Simulation summary

1. CdMgTiSe<sub>4</sub> (I-4): PBEsol+DMFT largest lasting magnetic moment of any d shell in the paramagnetic regime 0.000 μB, maximum equal-time d-shell moment 1.475 μB
2. Hf<sub>2</sub>VS<sub>5</sub>Te (P3m1): PBEsol+DMFT largest lasting magnetic moment of any d shell in the paramagnetic regime 1.212 μB, maximum equal-time d-shell moment 2.001 μB, mass enhancement m*/m 2.160
3. Cr<sub>3</sub>Ge (Fm-3m): PBEsol+DMFT largest lasting magnetic moment of any d shell in the paramagnetic regime 0.620 μB, maximum equal-time d-shell moment 2.110 μB, mass enhancement m*/m 1.608
4. hexagonal Ni<sub>3</sub>N, (10-10) biaxial strain, ε<sub>∥</sub> = +3%, ε<sub>⊥</sub> = 0: PBEsol+DMFT largest lasting magnetic moment of any d shell in the paramagnetic regime 0.123 μB, maximum equal-time d-shell moment 1.078 μB, mass enhancement m*/m 1.627
5. BaCo<sub>2</sub>Si (P6<sub>3</sub>/mmc), -2.4% biaxial strain parallel to (0001): PBEsol+DMFT largest lasting magnetic moment of any d shell in the paramagnetic regime 0.376 μB, maximum equal-time d-shell moment 1.382 μB, mass enhancement m*/m 1.595
6. NiS<sub>2</sub> (P6<sub>3</sub>mc), under uniaxial strain of -3.6% in the [11-20] direction: PBEsol+DMFT largest lasting magnetic moment of any d shell in the paramagnetic regime 0.045 μB, maximum equal-time d-shell moment 1.110 μB, mass enhancement m*/m 1.096
7. MoReGaC (P-3m1): PBEsol+DMFT largest lasting magnetic moment of any d shell in the paramagnetic regime 0.121 μB, maximum equal-time d-shell moment 1.750 μB, mass enhancement m*/m 1.040
8. CrPO4 (Cmcm), at 15 GPa: PBEsol+DMFT largest lasting magnetic moment of any d shell in the paramagnetic regime 2.931 μB, maximum equal-time d-shell moment 3.067 μB
9. Zr4RuAlC2 (P-6m2): PBEsol+DMFT largest lasting magnetic moment of any d shell in the paramagnetic regime 0.176 μB, maximum equal-time d-shell moment 1.498 μB, mass enhancement m*/m 1.081
10. 1T-NbSe2 (P-3m1): PBEsol+DMFT largest lasting magnetic moment of any d shell in the paramagnetic regime 0.156 μB, maximum equal-time d-shell moment 1.708 μB, mass enhancement m*/m 1.121
11. NiCu3O6 (Cmmm): PBEsol+DMFT largest lasting magnetic moment of any d shell in the paramagnetic regime 1.166 μB, maximum equal-time d-shell moment 1.542 μB
12. Sc<sub>2</sub>MnCuAl<sub>4</sub> (Amm2): PBEsol+DMFT largest lasting magnetic moment of any d shell in the paramagnetic regime 1.750 μB, maximum equal-time d-shell moment 2.496 μB, mass enhancement m*/m 2.427
13. Mn<sub>3</sub>Fe<sub>9</sub>NiPt<sub>2</sub> (Cm): PBEsol+DMFT largest lasting magnetic moment of any d shell in the paramagnetic regime 1.692 μB, maximum equal-time d-shell moment 2.526 μB, mass enhancement m*/m 3.037
14. NbAg<sub>2</sub> (Immm): PBEsol+DMFT largest lasting magnetic moment of any d shell in the paramagnetic regime 0.195 μB, maximum equal-time d-shell moment 1.813 μB, mass enhancement m*/m 1.170
15. Hf2MnCdC (P4/mmm): PBEsol+DMFT largest lasting magnetic moment of any d shell in the paramagnetic regime 0.564 μB, maximum equal-time d-shell moment 2.034 μB, mass enhancement m*/m 1.414
16. Y2MnFe3Ge4 (C222): PBEsol+DMFT largest lasting magnetic moment of any d shell in the paramagnetic regime 2.335 μB, maximum equal-time d-shell moment 2.825 μB
17. Nb2MoWPt2Al10 (Fmm2), at 5 GPa: PBEsol+DMFT largest lasting magnetic moment of any d shell in the paramagnetic regime 0.128 μB, maximum equal-time d-shell moment 1.729 μB, mass enhancement m*/m 1.064
18. HfFe2Al (Fm-3m), +2% uniaxial strain along [110]: PBEsol+DMFT largest lasting magnetic moment of any d shell in the paramagnetic regime 0.477 μB, maximum equal-time d-shell moment 1.727 μB, mass enhancement m*/m 1.583
19. Fe<sub>3</sub>CoPt<sub>2</sub> (P2/m), (010) biaxial strain, ε<sub>∥</sub> = -3.6%, ε<sub>⊥</sub> = 0: PBEsol+DMFT largest lasting magnetic moment of any d shell in the paramagnetic regime 2.125 μB, maximum equal-time d-shell moment 2.533 μB
20. Co2MnGa (Pm-3m): PBEsol+DMFT largest lasting magnetic moment of any d shell in the paramagnetic regime 3.492 μB, maximum equal-time d-shell moment 3.669 μB
21. Ta<sub>2</sub>TiGe<sub>3</sub>C<sub>6</sub> (P3m1), constrained to the Ta<sub>2</sub>TiSi<sub>3</sub>C<sub>6</sub> lattice: PBEsol+DMFT largest lasting magnetic moment of any d shell in the paramagnetic regime 0.079 μB, maximum equal-time d-shell moment 1.466 μB, mass enhancement m*/m 1.017
22. TiTa<sub>2</sub>Mo (Immm): PBEsol+DMFT largest lasting magnetic moment of any d shell in the paramagnetic regime 0.112 μB, maximum equal-time d-shell moment 1.728 μB, mass enhancement m*/m 1.073
23. FeGeOS (P4/nmm): PBEsol+DMFT largest lasting magnetic moment of any d shell in the paramagnetic regime 2.948 μB, maximum equal-time d-shell moment 3.089 μB
24. Mo<sub>2</sub>Mn<sub>3</sub>Al (Cmmm): PBEsol+DMFT largest lasting magnetic moment of any d shell in the paramagnetic regime 0.290 μB, maximum equal-time d-shell moment 1.953 μB, mass enhancement m*/m 1.398
25. C<sub>12</sub>H<sub>10</sub>CuN<sub>12</sub> (P-1), +0.75% biaxial strain parallel to (001): PBEsol+DMFT largest lasting magnetic moment of any d shell in the paramagnetic regime 0.716 μB, maximum equal-time d-shell moment 0.874 μB
26. Pb<sub>2</sub>RuBiO<sub>6</sub> (Fm-3m): PBEsol+DMFT largest lasting magnetic moment of any d shell in the paramagnetic regime 2.406 μB, maximum equal-time d-shell moment 2.721 μB
27. CrBi<sub>4</sub>Te<sub>7</sub> (C2/m), -0.8% biaxial strain parallel to (010): PBEsol+DMFT largest lasting magnetic moment of any d shell in the paramagnetic regime 4.001 μB, maximum equal-time d-shell moment 4.124 μB
28. PtCo4Ni (P3m1): PBEsol+DMFT largest lasting magnetic moment of any d shell in the paramagnetic regime 1.153 μB, maximum equal-time d-shell moment 1.734 μB, mass enhancement m*/m 2.450
29. NbMnGaC (P-6m2): PBEsol+DMFT largest lasting magnetic moment of any d shell in the paramagnetic regime 0.716 μB, maximum equal-time d-shell moment 2.044 μB, mass enhancement m*/m 1.769
30. NiPt<sub>3</sub> (P4/nmm), constrained to the IrPt<sub>3</sub> lattice: PBEsol+DMFT largest lasting magnetic moment of any d shell in the paramagnetic regime 0.484 μB, maximum equal-time d-shell moment 1.061 μB, mass enhancement m*/m 1.476
31. BaLaNiBiO6 (Cm): PBEsol+DMFT largest lasting magnetic moment of any d shell in the paramagnetic regime 0.237 μB, maximum equal-time d-shell moment 1.291 μB, mass enhancement m*/m 1.530
32. Zr<sub>2</sub>TiVS<sub>8</sub> (P-3m1): PBEsol+DMFT largest lasting magnetic moment of any d shell in the paramagnetic regime 0.924 μB, maximum equal-time d-shell moment 1.897 μB, mass enhancement m*/m 1.839